Formula & Space group & System & Theory & Remark & Result \\
\hline
amorphous Si3N4 with 4.3 NH2 and 4.3 NH per nm² & - & reaction [C2H3O2]* + Mo(cht)(CO)3 → [C2H3O2]Mo(cht)(CO)2* + CO (Mo(cht)(CO)3 = tricarbonyl(cycloheptatriene)molybdenum) at a full inhibitor layer of acetic acid (bound by AcOH + NH2* → C2H3O2* + NH3; 4.3 per nm²), less one molecule per cell,, 1.16 nm² cell & rev-vdW-DF2//r2SCAN+rVV10 & not checked against measurements; its edge-sharing tetrahedra may be unusually reactive; one patch of a glass that a learned potential made; the separated products may be too high; the slab has a lower form & net reaction energy with reactants and products at infinite separation 1.10 eV \\
orthorhombic NiSi & Pnma & substitutional Sn impurity at the Ni site (Sn$_{Ni}$) & RPBE & not checked against measurements & V$_{rel}$ 17.5 Å3; dE_f/dε for biaxial strain in the (001) plane, tension positive -257 meV/%; strain derivative of the defect formation energy under uniaxial tension along [100] -25 meV/% \\
aqueous oxidation of the Si-Si bond of SiH2(SiH3)-SiH3 (a cluster model of silicon) by H2O2 with H3O⁺ & - & extra explicit H2O: 3, etchant: 1 M and preassociated, oxidation: single-step & DLPNO-CCSD(T)/CBS//B3LYP-D4 plus ωB97M-V/SMD solvation & this method missed its lab check & Gibbs free energy of the reactant complex relative to the separated reactants at 25 °C 23.6 kJ/mol; Gibbs energy of the transition state relative to the separated reactants (2 Si-O bonds form, Si-Si breaks, O-O breaks and 2 H transfers, 25 °C) 125.5 kJ/mol; product-complex free energy at 25 °C, referenced to the free reactants -478.8 kJ/mol \\
the aqueous equilibrium [Cu(H2O)4]⁺ + S2O3²⁻ ⇌ [Cu(S2O3)(H2O)3]⁻ + H2O & - & ligand, in any protonation state: thiosulfate & r2SCAN-D4/SMD//B3LYP-D4 with no outer waters & the same calculation in ωB97M-V/SMD missed its lab check; the method's mean absolute error on like measurements is 8.8 log units & log10 of the association constant at 25 °C 18.8 \\
pair of neutral Te and Xe atoms in vacuum & - & state: lowest found, energy reference: free atoms & scalar-relativistic r2SCAN & not checked against measurements & pair interaction energy at an interatomic distance of 0.35 Å 10051.5 eV; pair interaction energy at an interatomic distance of 0.4 Å 7052.1 eV; pair interaction energy at an interatomic distance of 0.45 Å 5068.4 eV; pair interaction energy at an interatomic distance of 0.5 Å 3743.2 eV; pair interaction energy at an interatomic distance of 0.6 Å 2091.5 eV; pair interaction energy at an interatomic distance of 0.7 Å 1252.9 eV \\
the aqueous cleavage of the Si-O bond of Si(CH2SiH3)(OH)2-OSiH3 (a cluster model of a low-k film or a silane's monolayer) by H3PO4 & - & 3 further explicit waters, etchant at 1 mol/L, associative path & B3LYP-D4/C-PCM & this method missed its lab check & Gibbs energy change at 25 °C on going from the structure at the foot of the ωB97M-V barrier to the one at its top 79.7 kJ/mol \\
BMe3 adsorbed on a free monolayer of MoS2 & - & coverage 0.72 × 10¹⁴ cm⁻², molecular state & r2SCAN+rVV10 & - & shortest adsorbate-surface B(ads)···S(surf) contact (non-bonded) 3.18 angstrom \\
gas-phase dissociative ionization e⁻ + BCl3(NHMe2) → BCl2(NHMe2) + Cl⁺ + 2 e⁻ & - & - & CCSD(T)//ωB97X-D3(BJ) & not checked against measurements & 0 K thermochemical limit for the reaction 17.87 eV \\
single Cr atom on freestanding monolayer h-BN with a divacancy & - & at the saddle point for penetration through the sheet & r2SCAN+rVV10 & - & energy penalty for distorting the sheet 0.96 eV \\
TiN(001)/m-ZrO$_2$(010)/TiN(001) stack with 5.5 extra O atoms per nm² & - & Ti on Zr's site (3.0 Å into the monoclinic ZrO2(010) from the electrode's outer plane; nearest its centre are Ti at 0.0 Å, O at 1.9 Å and O at 1.9 Å) in a stack & PBEsol on r2SCAN geometries & atoms' shifts narrowly missed their lab check; one small model of the interface & defect-induced initial-state Ti 2p binding-energy shift for one atom 3.6 Å from the defect center (lower-valued of 2 site types at that distance) -0.17 eV; initial-state contribution to the defect-induced Ti 2p binding-energy shift ΔE$_B$ of an individual atom 3.6 Å from the defect center (algebraically higher of 2 distinct shifts at that distance) -0.05 eV \\
amorphous Si$_{40}$O$_{70}$ (SiOₓ, x = 1.75) & - & reaction Si-O + H2O → Si-OH + H-O of one molecule with one Si-O bond, for one 1.63 Å Si–O bond chosen for its low-energy transition state, attacked Si coordinated by 4 O, leaving O by 2 Si, Si–O–Si angle 137° & rev-vdW-DF2 on r2SCAN+rVV10 geometries & barely checked against measurements; the glass is a bond-switching model; probably about 0.2 eV too low, to judge by coupled cluster on molecules & TS energy (relative to the isolated molecule and bare glass) 0.34 eV; activation energy relative to the molecule's lowest-energy state next to the bond 0.79 eV \\
a 4-atom W cluster on bare wurtzite ZnO(10-10) & - & unreacted with the surface & r2SCAN+rVV10 & this method missed its lab check; rests on an intact structure that is metastable against reacting with the surface & energy of the heaped or upright form less the flat-lying form 0.11 eV \\
pseudomorphic Cu overlayer on Ni(110) & - & - & rev-vdW-DF2 & the same calculation in r2SCAN+rVV10 missed its lab check on wetting; the program warned about an electronic state & energy per atom for the first ML to go subsurface, under the outermost substrate layer 0.42 eV \\
Co & P6$_3$/mmc & free-standing [10$\bar{1}$0] NW (diameter 0.93 nm), periodic cell containing 28 atoms & RPBE on rescaled PBEsol geometries & - & electronic density of states at the Fermi energy, N(E$_F$) 1.09 states/(eV atom) \\
Pt(CH$_3$)$_2$(CO)$_2$* → Pt(CH$_3$)(CO)$_2$* + CH$_3$* reaction on silicon-terminated PtSi(011) (axes b < a < c) & - & - & harmonic transition-state theory on optB88-vdW//rev-vdW-DF2 & the same calculation in rev-vdW-DF2 missed its lab check on barriers; it probably has a faster way to split & base-10 logarithm of the forward reaction rate constant in s⁻¹ at 200 °C 8.5; base-10 logarithm of the forward reaction rate constant in s⁻¹ at 300 °C 9.1; base-10 logarithm of the forward reaction rate constant in s⁻¹ at 400 °C 9.6; log10 of the reverse reaction rate per site in s⁻¹ at unit coverages and 300 °C -3.3; log10 of the fraction of gas-phase collisions with the surface that lead to reaction at 300 °C 0.0 \\
BPSG with an atomic ratio B:P:Si = 3:2:14 (modeled as Si$_{28}$B$_6$P$_4$O$_{75}$) & - & reaction B-O + HF → B-F + H-O of one molecule with one B-O bond, in the pre-reaction complex at a representative 1.36 Å B–O bond, attacked B coordinated by 3 O, leaving O by 1 B and 1 Si at 127° to the bond & r2SCAN+rVV10 & the glass is a bond-switching model & net atomic charge on the attacked B (Bader) 2.42 e; Bader charge q(O) of the leaving atom -1.62 e; net Bader charge on the reacting molecule's F -0.81 e; net Bader charge on the transferring H 0.76 e \\
SiBr$_4$* on the Si-terminated hexagonal MoSi$_2$(10$\bar{1}$1) surface & - & - & rev-vdW-DF2 & this method missed its lab check & chemisorption or physisorption energy (negative if bound) -0.53 eV; ΔE$_{form}$ with HBr, SiH$_4$ and H$_2$ gases as the energy reference -3.53 eV \\
near-interface trivalent silicon (two Si back bonds, one O back bond), Hf$_{0.5}$Zr$_{0.5}$O$_2$/SiO$_2$ bilayer on Si(001) & - & 0.5 Å into the Si from interface 4, the lower (001) face of Si against SiO2, total charge 0, reaction: Si• + H2 → Si-H + H & LC-ωPBE + transition-state theory with a kT/h prefactor & one path at one site in one model; the released atom ends up bonded, not free; the same calculation in HSE06 missed its lab check & log10 of the forward rate constant (s⁻¹) from the ZPE-corrected barrier at 125 °C 2.9; log10 of the forward rate constant (s⁻¹) from the ZPE-corrected barrier at 400 °C 7.2; base-10 logarithm of the reverse rate constant (s⁻¹) including zero-point energy at 125 °C -3.0; base-10 logarithm of the reverse rate constant (s⁻¹) including zero-point energy at 400 °C 3.7 \\
FSG (SiOF) with 7 at.% F (modeled as Si$_{36}$F$_8$O$_{68}$) & - & reaction Si-F + HBr → Si-Br + HF of one molecule with one Si-F bond, one representative bond, length 1.57 Å, reacting Si center with 1 F and 3 O neighbors, departing F with 1 Si & PBE0-D3(BJ) on r2SCAN+rVV10 geometries & the same calculation in r2SCAN+rVV10 missed its lab check on reaction energies; the glass is a bond-switching model & reaction energy (relative to the gas-phase molecule and pristine glass, by-product in the gas phase, negative if exothermic) 0.63 eV \\
2H-AlN & - & B interstitial (B$_{i}$) & HSE06 & - & nearest-neighbour B–N distance, charge state -3 1.57 angstrom \\
m-HfO$_2$ & - & H–C defect pair (H$_{i}$–C$_{O}$), charge 0, spin 1/2, on the O site with 3 Hf at a mean 2.08 Å, about C1 symmetry, nucleus: O with 4 Hf at 2.16 to 2.28 Å, 2.88 Å from the atom with the most spin & r2SCAN on HSE06 geometries & this charge is never the stable one & N↑ − N↓ in the atom's Voronoi cell 0.024 electrons \\
α-cristobalite SiO$_2$(101) surface with 4.9 single silanol groups per nm² & - & band of the bend of OH bonded to Hf and Si (the lower in wavenumber of 2 such; one mode per cell) at the reacting site before the step Hf-O-H* + HfCl4 → Hf-O-HfCl3* + HCl (earlier: HfCl4 binds at O-H and loses Cl as HCl, then H2O replaces the grafted group's Cl with OH, releasing HCl (three times)), cell area 1.6 nm² & PBEsol & not checked against measurements; less sure, as it couples to atoms that were held; rough, from few k-points & I$_{IR}$ per cell (in-plane, x + y) 140 km/mol \\
cleavage of the Ge–Ge bond in Ge(GeH$_3$)$_3$-GeH$_3$ (Ge cluster model) by HF in aqueous solution & - & adduct-free direct pathway, 1 M etchant, 3 added explicit waters & ωB97M-V/SMD//B3LYP-D4 & this method missed its lab check & electronic energy ΔE of the prereaction complex referenced to the free reactants -25.5 kJ/mol; electronic energy of the transition state relative to the separated reactants (Ge-F forms, Ge-Ge breaks and 4 H transfers) 129.0 kJ/mol; electronic energy of the post-reaction complex with respect to the separated reactants 1.5 kJ/mol \\
cuprite Cu2O & - & Er on Cu's site & r2SCAN & - & number of unpaired non-4f electrons (q = +2) 0.0; number of unpaired non-4f electrons (q = +1) 1; number of unpaired non-4f electrons (q = 0) 0.0 \\